Simulation summary

With PBEsol, we obtain for Ga8Au [#139] a magnetization M of 0.0 μB per atom.
Calculations on BaLi2GeSe4 [#121] with r2SCAN+rVV10 with independent particles and HSE06's gap yield an electronic contribution to the relative permittivity at the independent-particle level of 5.36, a polarization anisotropy of the absorption onset of 0.16 eV, a theoretical maximum solar cell efficiency for a film 500 nm thick of 2.4 % and a linear absorption coefficient at a wavelength of 589 nm of 0.00 per μm.
Calculations on Ba2NH [#166] with r2SCAN yield a heat of formation of -0.7 eV/atom.
Calculations on Tc3B4C [#187] with r2SCAN yield a calculated density of 7.91 g/cc, an energy relative to competing phases of 25 meV/atom, an atomisation energy per atom of 6.75 eV/atom and a density of states at the Fermi level of 0.23 per eV per atom.
Calculations on ordered Mg0.5Zn0.5O [#216] with r2SCAN+rVV10 yield a magnetization M of 0.0 μB per atom.
With linear response in PBEsol, we obtain for Sr2GaAlSi2 [Pmm2] an electron-phonon coupling constant λ of 1.07.
Calculations on SrMg3Sb2H2 [P-3m1] (temperature: 600, doping: 20) with a constant relaxation time in r2SCAN with spin-orbit coupling yield a Seebeck coefficient at 600 K and an electron concentration of 10²⁰ cm⁻³ in the constant relaxation time approximation of -169 μV K⁻¹ and a thermopower at 600 K for hole doping of 10²⁰ cm⁻³ within the constant scattering time approximation of 217 μV K⁻¹.
With HSE06+D3, we obtain for In2Zn3Te6 [#146] a calculated Eg of 1.6 eV.
Calculations on Ag3KO2 [#72] with r2SCAN yield a calculated density of 6.03 g/cc, an energy relative to competing phases of 16 meV/atom and an atomisation energy per atom of 3.03 eV/atom.
Calculations on AlThSi [#187] with PBEsol yield a calculated density of 7.50 g/cc and a density of states at the Fermi level of 1.02 per eV per atom.
With r2SCAN+rVV10, we obtain for β-SbO2 [#15] a lowest Γ-point optical vibrational wavenumber of 90 cm⁻¹ and a maximum zone-center phonon frequency with LO-TO splitting of 803 cm⁻¹.
With r2SCAN+rVV10, we obtain for YCsSe2 [#166] a magnetization M of 0.0 μB per atom.
Calculations on LaAs2 [#1] with r2SCAN+rVV10 yield a magnetization M of 0.0 μB per atom.
Calculations on TaCuK2O4 [#123] with r2SCAN yield a magnetization M of 0.0 μB per atom.
With r2SCAN+rVV10, we obtain for LiCaP [P63/mmc] a lowest Γ-point optical vibrational wavenumber of 109 cm⁻¹ and a maximum zone-center phonon frequency with LO-TO splitting of 502 cm⁻¹.
With HSE06, we obtain for LiSCN [#62] a calculated direct band gap of 4.96 eV.
Calculations on Cu2BiYS4 [#156] with r2SCAN yield a mean atomic volume of 21 Å3/atom.
With r2SCAN, we obtain for In2Ge3O2 [#113] a heat of formation of -0.9 eV/atom.
With r2SCAN+rVV10, we obtain for Rb2Te7 [#83] an energy width ΔE of the transparent range above the lowest plasmon resonance of 0.28 eV, a spectral width of the hyperbolic region of 2.41 eV, a C* of 0.00, a CIELAB L* of 84, a colour coordinate a* of 0.00 and a yellowness (b*) of 0.00.
Calculations on LiHf2TiN4 [I-4m2] with PBEsol, fully quasi-harmonic yield a PBEsol orientation-averaged coefficient of linear thermal expansion α at 300 K in the full quasiharmonic approximation of 9.6 ppm/°C.
With r2SCAN, we obtain for HgCaO2 [#166] an electron band mass of 0.64 m₀.
With PET-MAD, anharmonic (SCPH), static frequency at 300 K, on a structure that the potential relaxed and DFT didn't, we obtain for W3HfO8 [#156] (temperature: 300) a static SCPH frequency of the lowest zone-center optical mode at 300 K using an MLIP of 123 cm⁻¹.
Calculations on MnMgI4 [#166] with r2SCAN+rVV10 (remark: or more) yield a largest principal value of the conduction-band effective mass tensor of 50 m₀ and a maximum eigenvalue of the hole effective-mass tensor of 50 m₀.
Calculations on Lu2GeS4 [#12] with r2SCAN+rVV10 yield a wavenumber of the strongest IR band of 163 cm⁻¹, an integrated intensity of the strongest infrared band of 1179 km/mol per formula unit, a ΣI_IR/V (all modes) of 29.33 km/mol per Å³ and a highest Γ-point phonon frequency without LO–TO splitting of 305 cm⁻¹.
Calculations on NdNbO4 [P21/c] with r2SCAN (remark: 4f moments left out) yield a magnetization M of 0.0 μB per atom.
With r2SCAN, we obtain for Ga3AgLi2 [#141] a spectral width of the hyperbolic region of 0.00 eV, a C* of 0.00, a CIELAB L* of 85, a colour coordinate a* of 0.00, a yellowness (b*) of 0.00 and a minimum plasma energy over polarizations of 5.53 eV.
Calculations on K2BeZnAs2 [Pmmn] with r2SCAN+rVV10 yield a magnetization M of 0.0 μB per atom.
With r2SCAN, we obtain for MnHfB4 [#65] a heat of formation of -0.7 eV/atom.
Calculations on AlAu7AgCu2O2 [#156] with r2SCAN+rVV10 yield a signed spin polarisation of the current (majority +, minority −) of 0.0 %, an rms Fermi velocity of 10.65 10⁵ m/s, a lowest Drude plasma frequency in any crystal direction of 0.66 eV, a resistivity–MFP product of 13.2 10⁻¹⁶ Ω m², a (ρλ)_min (best transport axis) of 8.8 10⁻¹⁶ Ω m² and a resistivity × electron MFP, worst axis of 913.7 10⁻¹⁶ Ω m².
With an independent-particle absorption spectrum (r2SCAN+rVV10, shifted to HSE06's gap), we obtain for wurtzite-derived Mg2SbN3 [#36] (gap: HSE06, wavelength: 589, thickness: 500) a calculated absorption onset relative to the band gap of 0.24 eV, a polarization anisotropy of the absorption onset of 0.49 eV, a linear absorption coefficient at a wavelength of 589 nm of 0.52 per μm, a theoretical maximum solar cell efficiency for a film 500 nm thick of 17.2 %, a n(589 nm) of 2.42 and a Δn(589 nm) of 0.079.
Calculations on LaF3 [Pmmn] with r2SCAN yield a calculated density of 6.42 g/cc and an atomisation energy per atom of 6.06 eV/atom. As measured, LaF3 (P-3c1) has a density of 5.9 g/cm³ (293 K) and a cohesive energy of 6.13 eV per atom (heats of formation).
Calculations on Rh4Ru2Y7Cl2 [#139] with r2SCAN+rVV10 yield a heat of formation of -1.0 eV/atom.